Simulation summary

Formula; System; Theory; Remark; Thermochemical threshold at 0 K [eV]
gas-phase dissociative ionization e⁻ + MoOCl(OEt) → MoCl(OEt) + O⁺ + 2 e⁻; -; r2SCAN-D4//ωB97X-D3(BJ); not checked against measurements; 20.53
gas-phase dissociative electron attachment e⁻ + Mo(MeCp)(CO)(NO) → Mo(CO)(NO) + MeCp⁻; -; PBE0-D3(BJ)//ωB97X-D3(BJ); "not checked against measurements; the double hybrid and the other functionals disagree; a ground state's spin is unsure"; 2.85
electron-impact fragmentation of ScFCl₂ gas into the cation ScCl₂⁺ and the atomic anion F⁻; -; r2SCAN-D4//ωB97X-D3(BJ); not checked against measurements; 10.49
the gas-phase dissociative electron attachment e⁻ + GaMe(OSiH3) → Ga(OSiH3) + CH3⁻; -; B2GP-PLYP-D3(BJ)//ωB97X-D3(BJ); not checked against measurements; 0.80
dissociative attachment process e + SO₂I₂ → O + SOI₂⁻ in the gas phase; -; r2SCAN-D4//ωB97X-D3(BJ); not checked against measurements; 1.08
gas-phase ion-pair formation e⁻ + Mo(NtBu)H → Mo(NtBu)⁺ + H⁻ + e⁻; -; B2GP-PLYP-D3(BJ)//ωB97X-D3(BJ); "not checked against measurements; spin-contaminated"; 8.41
the gas-phase ion-pair formation e⁻ + La(SiH3)Cl2 → LaCl2⁺ + SiH3⁻ + e⁻; -; PBE0-D3(BJ)//ωB97X-D3(BJ); not checked against measurements; 6.94
dissociative ionization of gaseous Mo(CO)₅(PH₃) to Mo(CO)₄(PH₃)⁺ + CO + 2e⁻ by electron impact; -; ωB97M-V//ωB97X-D3(BJ); "not checked against measurements; far from the other functionals"; 8.93
the gas-phase ion-pair formation e⁻ + Te(CF3) → Te⁻ + CF3⁺ + e⁻; -; ωB97M-V//ωB97X-D3(BJ); not checked against measurements; 9.22
the gas-phase dissociative electron attachment e⁻ + GeH(vinyl) → GeH⁻ + C2H3; -; PBE0-D3(BJ)//ωB97X-D3(BJ); not checked against measurements; 1.88
electron-impact fragmentation of InCl₃(NH₃) gas into the cation InCl₂(NH₃)⁺ and the atomic anion Cl⁻; -; ωB97M-V//ωB97X-D3(BJ); not checked against measurements; 7.41
gas-phase ion-pair formation e⁻ + SiEtF3 → SiEtF2⁺ + F⁻ + e⁻; -; B2GP-PLYP-D3(BJ)//ωB97X-D3(BJ); not checked against measurements; 11.10
dissociative (e,2e) ionization of gas-phase CHF₂OCH₃ to CH₃⁺ and neutral CHF₂O; parent molecule: difluoromethyl methyl ether; ωB97M-V//ωB97X-D3(BJ); -; 13.62
the gas-phase ion-pair formation e⁻ + TaCl2I → TaCl2⁺ + I⁻ + e⁻; -; B2GP-PLYP-D3(BJ)//ωB97X-D3(BJ); "not checked against measurements; a ground state's spin is unsure"; 8.23
the gas-phase dissociative electron attachment e⁻ + NiF(OH) → Ni(OH) + F⁻; -; ωB97M-V//ωB97X-D3(BJ); not checked against measurements; 1.75
the gas-phase dissociative ionization e⁻ + Hf(NCO)4 → Hf(NCO)3⁺ + NCO + 2 e⁻; -; PBE0-D3(BJ)//ωB97X-D3(BJ); not checked against measurements; 12.65
the gas-phase dissociative ionization e⁻ + Al(iBu)2 → Al(iBu)⁺ + iBu + 2 e⁻; -; PBE0-D3(BJ)//ωB97X-D3(BJ); not checked against measurements; 8.88
electron-impact ion-pair formation from gas-phase ZnCl(NH₂) yielding ZnCl⁺ and NH₂⁻; -; ωB97M-V//ωB97X-D3(BJ); not checked against measurements; 11.71
gas-phase dissociative electron attachment e⁻ + Ni(CO)3(CNMe) → Ni(CO)3 + CNMe⁻ (as loosely held pieces); CNMe: methyl isocyanide; PBE0-D3(BJ)//ωB97X-D3(BJ); not checked against measurements; 1.58
the gas-phase dissociative ionization e⁻ + Rh(allyl)(CO) → Rh(allyl)⁺ + CO + 2 e⁻; -; PBE0-D3(BJ)//ωB97X-D3(BJ); not checked against measurements; 8.98
Cl⁻ production by DEA to gas-phase TaClBr₄ with TaBr₄ as the neutral fragment; -; ωB97M-V//ωB97X-D3(BJ); not checked against measurements; -0.19
the gas-phase dissociative ionization e⁻ + Cu(NMe2) → Cu + NMe2⁺ + 2 e⁻; -; CCSD(T)//ωB97X-D3(BJ); "not checked against measurements; a ground state's spin is unsure; the ion is taken intact, though it has a lower isomer"; 11.04
the gas-phase dissociative ionization e⁻ + tBuF → CH3CF(CH2)CH3 + H⁺ + 2 e⁻; parent molecule: tert-butyl fluoride; PBE0-D3(BJ)//ωB97X-D3(BJ); -; 17.87
dissociative attachment process e + ZrCl(NH₂)₃ → Cl + Zr(NH₂)₃⁻ in the gas phase; -; PBE0-D3(BJ)//ωB97X-D3(BJ); not checked against measurements; 5.14